First-principles data

amorphous In-Ga oxide (In:Ga = 2:1), In atom (bonded to 6 O; 3.63 Å from the defect) at interstitial H (charge +1; as a hydroxyl; nearest metals In at 2.5 Å, In at 2.6 Å, Ga at 2.6 Å, In at 3.0 Å and In at 3.3 Å) by LAK on r2SCAN geometries (remark: such values missed their lab check, which had only other elements; a learned potential made the glass) → quadrupole coupling C_Q of ¹¹⁵In -191 MHz
amorphous indium zinc oxide with an atomic In:Zn ratio of 5:1, In atom (neighbours O at 2.08, 2.13, 2.18 and 2.24 Å; H at 1.80 Å; nearest metal Zn at 3.10 Å; 1.8 Å from the defect) at two interstitial H from a split H2 (charge 0; as one H on metal and a hydroxyl; the metals nearest to either H are In at 1.8 Å, Zn at 2.3 Å, In at 2.6 Å, In at 2.8 Å and In at 3.2 Å) by LAK on r2SCAN geometries (remark: such values missed their lab check, which had only other elements; a learned potential made the glass) → quadrupole coupling C_Q of ¹¹⁵In 233 MHz, field-gradient asymmetry η 0.60
amorphous indium zinc oxide with an atomic In:Zn ratio of 2:1, In atom (bonded to 5 O; to 6 O without the defect; 2.57 Å from the defect) at interstitial H (charge +1; as a hydroxyl; nearest metals Zn at 2.5 Å, In at 2.6 Å, In at 2.7 Å, In at 3.1 Å and Zn at 3.1 Å) by r²SCAN (remark: such values missed their lab check, which had only other elements; a learned potential made the glass; includes a lasting rearrangement of the glass) → quadrupole coupling C_Q of ¹¹⁵In -189 MHz, field-gradient asymmetry η 0.16